First-principles data

ordered In₀.₄Al₀.₆Sb(100) (Imm2), 8.9 Å thick layer by sX-LDA → ionization potential 5.24 eV
CdI2-type VBr₂, 2D form, 4-layer slab by HISS (remark: not the ground state) → ionization potential 7.21 eV
matlockite-type BaFI (P4/nmm), (100) surface, 6.9 Å film by AM05 → ionization potential 4.47 eV
CsRbTlSb(010) (Imm2), 6.2 Å thick layer by PBEsol → ionization potential 1.45 eV
CaAg₂S₂(112̄0) (P3̄m1), 4.1 Å thick layer by r2SCAN → ionization potential 4.87 eV
NiTa₂F₁₂ (P1̄), 2D form, 2-layer slab by HSE03 → ionization potential 10.14 eV
ordered InP₀.₂As₀.₈(010) (Imm2), 10.7 Å thick layer by HSE06 → ionization potential 5.32 eV
InGa₅Se₂S₄ (Cm), 2D form, 2-layer slab by rVV10 (remark: doubtful) → ionization potential 6.10 eV
Sn₃ZnO₄ (Amm2), 2D form, 3-layer slab by r2SCAN+D3(BJ) (remark: doubtful) → ionization potential 3.98 eV
UPO₄Cl(001) (Cmcm), 3.5 Å thick layer by MS-PBEl → ionization potential 5.19 eV
PtTe2 (P63mc), sheet, 1 layer by r2SCAN+rVV10 → ionization potential 4.92 eV
Ag₂Cu₂TeO₆, (010)-cut slab, ~9 Å thick, indexed on the ordered crystal's axes, outermost Cu replaced by Co by HSE06 → ionization potential 5.83 eV
HgZn₃SSe₃(010) (Cm), 6.0 Å thick layer by PBEsol → ionization potential 5.64 eV
Ba2SrS3 (Immm), (010) surface, 9.3 Å film by HSEsol+SOC → ionization potential 4.88 eV
CuF₃, neutral vacancy on the Cu sublattice in a sheet, 32-atom host supercell by PBEsol → ionization potential 9.50 eV
RbKMgH₄(100) (I4mm), 4.1 Å thick layer by PBEsol → ionization potential 3.61 eV
MgCd₂S₃(010) (Cmc2₁), 10.6 Å thick layer by optPBE-vdW → ionization potential 6.28 eV
Hf₂Ti₂SnS₁₀ (C2/m), 2D form, 2-layer slab by rev-vdW-DF2 → ionization potential 6.58 eV
CsSnSb(112̄0) (P6₃mc), 6.7 Å thick layer by r2SCAN → ionization potential 2.99 eV
half-Heusler ScNiBi(110) (F4̄3m), 4.4 Å thick layer by HSE06 → ionization potential 3.98 eV
orthorhombic AgInSe₂(100), 3.7 Å thick layer by HISS → ionization potential 6.64 eV
CsRb₂LaF₆(010) (C2/m), 10.5 Å thick layer by r2SCAN → ionization potential 7.32 eV
UO₂F₂ (R3̄m), 2D form, 2-layer slab by HISS → ionization potential 11.24 eV
FrNa2AsS4 (I-42m), (100) surface, 14.4 Å film by HSE06 → ionization potential 6.23 eV
HfSn4S9Se, neutral S vacancy (site 2 of 9) in a sheet, 30-atom cell by HSE06 → ionization potential 5.93 eV
LaCrS₃(001) (Pnma), 6.5 Å thick layer by optB88-vdW → ionization potential 4.67 eV
ordered Zr₀.₇₅Ti₀.₂₅S₂, 2D form by HSE06 → ionization potential 6.96 eV
Mg₂SiO₄(001) (Fddd), 5.4 Å thick layer by HISS → ionization potential 8.66 eV
Ti₂SnPtSe₈ (C2/m), 2D form, 1L by HISS → ionization potential 6.00 eV
Ba₅Bi₂O₂(110) (C2/m), 10.3 Å thick layer by LDA → ionization potential 3.44 eV
YClBr₂ (C2/m), 2D form, 1L by r2SCAN+D3(BJ) → ionization potential 7.96 eV
Hf₄ZrS₄Se₆, 2D form by PBEsol → ionization potential 5.67 eV